DFT results

Formula & Space group & Case & Functional & Remark & Conductance per unit width in the ballistic limit (Fermi energy shifted by -0.2 eV) [G₀/nm] & Conductance per unit width in the ballistic limit (Fermi energy shifted by -0.1 eV) [G₀/nm] & Conductance per unit width in the ballistic limit (Fermi energy shifted by +0.1 eV) [G₀/nm] & Conductance per unit width in the ballistic limit (Fermi energy shifted by +0.2 eV) [G₀/nm] \\
\hline
Ir & Fm-3m & free-standing 3.11 nm thick (111) film, 14 atomic layers, with 7.8 O atoms/nm² adsorbed in an ordered layer on the top face, 300 K, current along [10-1] & PBEsol + non-self-consistent spin-orbit coupling on rescaled r²SCAN geometries & not checked against measurements & 53.2 & 53.5 & 52.1 & 50.3 \\